formula & functional & result \\
\hline
Pt in place of one Mo atom 5.2 Å below the Mo(111) surface & rev-vdW-DF2 & Δz of Pt from the topmost clean-surface atoms (positive outward) -5.15 Å; off-center displacement of Pt 0.04 Å; nearest Pt–Mo separation 2.68 Å; Bader charge on Pt -1.23 e; largest host-lattice atomic displacement u$_{max}$ 0.07 Å \\
Al/Ru-terminated RuAl(110) slab with Pt substituted for one of its top-layer Ru atoms & rev-vdW-DF2 & Δz of Pt from the topmost clean-surface atoms (positive outward) -0.04 Å; off-center displacement of Pt 0.02 Å; nearest Pt–Al separation 2.59 Å; nearest Pt–Ru separation 2.97 Å; Bader charge on Pt -1.99 e; largest host-lattice atomic displacement u$_{max}$ 0.03 Å \\